Hf₂Ni (I4/mcm, No. 140)
functional: TM
remark: doubtful: it includes the strain energy of another functional's geometry
formation energy per atom: -0.32 eV atom⁻¹